Calculations on orthorhombic Bi2As2Se3O4 (Amm2) with r²SCAN+rVV10 (remark: doubtful: it includes the strain energy of another functional's geometry) yield an enthalpy of mixing ΔH_mix from the Amm2 end members Bi4Se3O4 and As4Se3O4 of 25.09 meV/atom.

Calculations on Bi3AsSe3O4 (Amm2) with r²SCAN (remark: doubtful: the cell and its end members may not have kept one structure) yield an enthalpy of mixing ΔH_mix from the Amm2 end members Bi4Se3O4 and As4Se3O4 of -20.77 meV/atom.